DFT results

Within PET-MAD-S 1.6 (machine-learned potential), a (11-20)-oriented Pb₂TeS surface (R-3m) (6.7 Å thick) is found to have a surface energy per unit area of 0.5 J/m².